Sc3BiO4S2 [Amm2]
functional: WC
remark: doubtful: it includes the strain energy of another functional's geometry
mixing enthalpy with respect to I4/mmm Bi2O2S and I4/mmm Sc2O2S: 34.88 meV per atom